Computed values

crystal, space group, method, remark, energy of formation [eV/atom]
rhombohedral Pb₆ZnTe₇, "R3̄m, rhombohedral", MACE-MPA-0 (machine-learned potential), -, -0.4
monoclinic ordered Sc₀.₈In₀.₂N, "C2/m, monoclinic", PBE, doubtful: it includes the strain energy of another functional's geometry, -1.7
LiRuSn4, I4/mcm, SevenNet-l3i5 (machine-learned potential), -, -0.3
rhombohedral LaScAl₂O₆, "R3, rhombohedral", PBEsol, -, -3.4
rhombohedral Sn₃Si₄C₃Ge₄, "R3m, rhombohedral", SevenNet-0 (machine-learned potential), doubtful: it includes the strain energy of another functional's geometry, 0.4
Hg3Se2Te, P-3m1, MS2, doubtful: it includes the strain energy of another functional's geometry, -0.1
tetragonal MgCu₂PbTe₄, "I4̄, tetragonal", PET-MAD-S 1.6 (machine-learned potential), -, -0.4
rhombohedral Pd₃Bi₂S₂, "R3̄m, rhombohedral", PBE, doubtful: it includes the strain energy of another functional's geometry, -0.3
rhombohedral ordered In₀.₅Ga₀.₅Se₀.₅Te₀.₅, "R3m, rhombohedral", MACE-MPA-0+D3(BJ) (machine-learned potential), -, -0.4
cubic PbHfO₃, -, PBE, -, -2.5
cubic ordered CdSe₀.₅S₀.₅, "F4̄3m, cubic", SevenNet-0 (machine-learned potential), -, -0.6
orthorhombic PbSiC₂, "Pmm2, orthorhombic", rev-vdW-DF2, -, 0.8
monoclinic TaNb₅C₃N₃, "Cm, monoclinic", SevenNet-0 (machine-learned potential), -, -0.8
monoclinic In₂SiGeO₇, "Cm, monoclinic", PBE, doubtful: it includes the strain energy of another functional's geometry, -1.9
LaScCu2O4, C2/m, SevenNet-0 (machine-learned potential), -, -2.3
rhombohedral ordered In₀.₅Ga₁.₅NSb, "R3m, rhombohedral", PBE, -, 0.2
orthorhombic ordered Zn₀.₅Hg₀.₅S₀.₅Te₀.₅, "Pmm2, orthorhombic", r2SCAN, -, -0.4
Zn2SeTe, Pmn21, PBEsol+D3, -, -0.4
monoclinic CaIn₂C₂, "P2/m, monoclinic", PBE, -, 0.8
tetragonal BaPbTi₂O₆, "P4/mmm, tetragonal", PBE, -, -2.7
trigonal TaSn₂S₆, "P3̄m1, trigonal", rVV10, -, -0.7
cubic LiMg₂Pt, "Fm3̄m, cubic", PBE, -, -0.6
monoclinic Mg₂C₂O₃S₃, "C2, monoclinic", RPBE, -, -1.0
cubic ScHfCo₂, "Pm3̄m, cubic", PET-OMat-S (machine-learned potential), -, -0.4